Simulation summary

According to TM, Li2CrOF5 [Cm] has a max. atomic spin moment m_s of 1.041 μ_B.